Calculated properties

## amorphous In-Ga-Zn-O (In:Ga:Zn = 4:2:3), O atom (neighbours In at 2.03 Å (which has 6 O), In at 2.07 Å (5 O), In at 2.08 Å (5 O)), defect-free, quenched sample 1, 1 eV broadening, energy scale calibrated to ZnO's measured peak
LAK with a full core hole on r2SCAN geometries results
remark: such values missed their lab check; a learned potential made the glass
photon energy at which the O K-edge absorption cross section first reaches 0.25 Mb: 531.41 eV
centroid energy of the O K-edge absorption spectrum between 528 and 548 eV: 538.63 eV
O K-edge XANES peak energy (peak 1 of 3): 533.0 eV
O K-edge photoabsorption peak location (no. 2 of 3): 537.9 eV
oxygen K-edge NEXAFS peak position (3rd peak out of 3): 540.2 eV

## amorphous InGaZnO4, O atom (neighbours Ga at 1.87 Å (which has 4 O), In at 2.07 Å (5 O), In at 2.13 Å (4 O); 3.26 Å from the defect) at an O vacancy (charge 0; the missing O was bonded to 2 In and 1 Ga; nearest metals In at 1.9 Å, In at 1.9 Å, Ga at 3.0 Å, In at 3.1 Å and Ga at 3.5 Å), 1 eV broadening, energy scale calibrated to ZnO's measured peak
r2SCAN with a full core hole results
remark: such values missed their lab check; a learned potential made the glass
photon energy at which the O K-edge absorption cross section first reaches 0.25 Mb: 531.29 eV
centroid energy of the O K-edge absorption spectrum between 528 and 548 eV: 538.74 eV
O K-edge XANES peak energy (peak 1 of 3): 535.4 eV
O K-edge photoabsorption peak location (no. 2 of 3): 539.8 eV
oxygen K-edge NEXAFS peak position (3rd peak out of 3): 543.2 eV

## amorphous In-Zn oxide (In:Zn = 1:3), mean spectrum of 8 random O atoms, defect-free, quenched sample 3, 1 eV broadening, energy scale calibrated to ZnO's measured peak
LAK with a full core hole on r2SCAN geometries results
remark: such values missed their lab check; a learned potential made the glass
photon energy at which the O K-edge absorption cross section first reaches 0.25 Mb: 531.79 eV
centroid energy of the O K-edge absorption spectrum between 528 and 548 eV: 538.43 eV
O K-edge absorption peak energy (single peak): 534.7 eV

## amorphous Ga2O3 (a-Ga2O3), O atom (neighbours Ga at 1.82 Å (which has 4 O), Ga at 1.88 Å (5 O), Ga at 1.97 Å (6 O)), defect-free, quenched sample 2, 1 eV broadening, energy scale calibrated to ZnO's measured peak
r2SCAN with half a core hole results
remark: such values missed their lab check; a learned potential made the glass
photon energy at which the O K-edge absorption cross section first reaches 0.25 Mb: 533.00 eV
centroid energy of the O K-edge absorption spectrum between 528 and 548 eV: 539.33 eV
O K-edge XANES peak energy (peak 1 of 3): 535.3 eV
O K-edge photoabsorption peak location (no. 2 of 3): 538.9 eV
oxygen K-edge NEXAFS peak position (3rd peak out of 3): 543.2 eV